Simulation summary

compound, space group, case, theory, remark, result
post-reactive complex in the gas-phase abstraction reaction of RuH₂(PF₃)₄ with OH to give RuH(PF₃)₄ and H₂O, -, 2S+1 = 2, PW6B95-D3(BJ)//ωB97X-D3(BJ), not checked against measurements, enthalpy at 298 K relative to the separated reactants -196.3 kJ/mol
α-quartz SiO₂, "P3₂21, trigonal", "arsenic–gallium complex (As_{Si}–Ga_{Si}), charge +1, spin 1/2, about C1 symmetry, nucleus: Ga with 4 O at 1.75 to 1.94 Å, part of the defect, 1.94 Å from the atom with the most spin", DD-PBE0 on HSE06 geometries, "HSE06, which gave the structure, may spread the hole too far; the sign means little, as η is near 1", quadrupole coupling eQVzz/h of ⁶⁹Ga -51.2 MHz
SiBr₃OH + H₂O → SiBr₂(OH)₂ + HBr (gas-phase protonolysis), -, -, ωB97X-D3(BJ), -, Si-Br distance (reacting bond in the first reactant) 2.17 Å; Si-Br Mayer bond order (reacting bond in the first reactant) 1.25; Hirshfeld charge on the Si in the first reactant 0.34 e; H-O distance (reacting bond in the second reactant) 0.96 Å; H-O Mayer bond order (reacting bond in the second reactant) 1.00
dissociation of adsorbed CHCHCHCHCHCH into adsorbed CHCHCHCCHCH and H on Rh(100), -, -, harmonic transition-state theory on rev-vdW-DF2, this method missed its lab check on barriers, "log10 of the forward rate constant in s⁻¹ (200 °C) 8.5; log10 of the forward rate constant in s⁻¹ (300 °C) 9.3; log10 of the forward rate constant in s⁻¹ (400 °C) 9.9; log10 of the backward rate constant in s⁻¹ (300 °C, per site at unit coverages) 7.6"
CH₃CH(CH₃)OH(ads) on Ir(111) (1.9 CH3C5H4/nm² preadsorbed), -, A = 1.61 nm², optB88-vdW//rev-vdW-DF2, the same calculation in rev-vdW-DF2 missed its lab check on clean surfaces, adsorption energy (negative if bound) -0.77 eV
HfZrO4, Pc, "F on O's site next to Mg on Hf's site, polar orthorhombic phase, Hf and Zr in alternate (001) planes, charge 0, spin 1/2, on the O site with 1 Hf and 2 Zr at a mean 2.11 Å, about C1 symmetry, nucleus: O with 1 Mg at 2.10 Å, 1 Hf at 2.26 Å and 1 Zr at 2.27 Å, with the most spin", r2SCAN on HSE06 geometries, this charge is never the stable one; in a test radical the isotropic part was over 25% off the all-electron value, isotropic ¹⁷O hyperfine coupling a -92.1 MHz; axial ¹⁷O hyperfine coupling b (A∥ = a + 2b) -115 MHz
the reaction Hf(N(CH3)2)2(Cp)* → Hf(N(CH3)2)2* + (Cp)* on Si-terminated HfSi(210) (axes b < c < a), -, -, r2SCAN+rVV10//rev-vdW-DF2, this method puts whole depositions too far uphill, reaction energy (each species adsorbed separately) 0.99 eV
a-InGaZnO (In:Ga:Zn = 1:2:1), -, "O atom (neighbours Ga at 1.91 Å (which has 3 O), In at 2.09 Å (6 O), In at 2.10 Å (6 O); 3.18 Å from the defect) at an O vacancy (charge 0; the missing O was bonded to 1 In and 2 Ga; nearest metals Ga at 1.5 Å, Ga at 1.8 Å, In at 2.9 Å, In at 2.9 Å and Zn at 3.2 Å), broadening = 1 eV, energy calibrated to expt. ZnO peak", r2SCAN with half a core hole, such values missed their lab check; a learned potential made the glass, onset of the O K-edge absorption (where the cross-section reaches 0.25 Mb) 531.26 eV; centroid of the O K-edge absorption (over 528 to 548 eV) 538.66 eV; peak energy of the O K-edge absorption (1st of 2 peaks) 533.3 eV; peak energy of the O K-edge absorption (2nd of 2 peaks) 539.3 eV